Calculated properties

r2SCAN on HSE06 geometries gives the Sc-N pair (Sc_{Al}–N_{i}) in wurtzite aluminum nitride (charge +1, spin 1, about Cs symmetry, nucleus: Al with 4 N at 1.86 to 1.90 Å, 4.34 Å from the atom with the most spin, mean of 2 alike) a ²⁷Al quadrupolar coupling constant of -3.05 MHz and a Voronoi atomic spin population ρ of 0.004 electrons.